Computed values

Au₄CoRu₄ in I4/mmm by HSE06 (remark: doubtful) -> volume 15.5 Å³ per atom
Br₆SbSnTl in P312 by SCAN+rVV10 -> volume 36.6 Å³ per atom